Calculated properties

HgZnTe₂ in No. 122 by r2SCAN+rVV10 → average volume per atom 31.1 Å³/atom
Ta2Co in I4/mcm by the bands' velocities (r2SCAN, with PBEsol's spin-orbit correction) → plasma frequency (r2SCAN, with any SOC correction) 3.31 eV
Y₃ScO₆ in No. 148 by DFT-r2SCAN → net spin moment 0.00 μB per atom
LiMg₂GaSe₄ in No. 31, temperature: 900, bands: hse06, carriers: holes, doping: 19 by strained cells' levels (r2SCAN, without spin-orbit coupling) → deformation potential constant for holes 1.9 eV
Th2S3-type Ti₂O₃ in No. 62 by an independent-particle absorption spectrum (r2SCAN, shifted to HSE06's gap) → calculated blueshift of the optical absorption onset from the electronic band gap 0.17 eV, Δn(589 nm) 0.304, refractive index at a wavelength of 589 nm 3.43
Sb₂TeCl in No. 166 by r2SCAN+rVV10 → net spin moment 0.00 μB per atom
MgFeAl₅ in No. 123 by DFT-r2SCAN → mass density 3.15 g/cm³, formation energy with respect to competing phases 68 meV/atom, crystal binding energy relative to isolated atoms 3.55 eV atom⁻¹, N(EF) 0.29 per eV per atom
K₅CoO₂Se in No. 123 by DFT-HSE06 → calculated band gap Eg 2.31 eV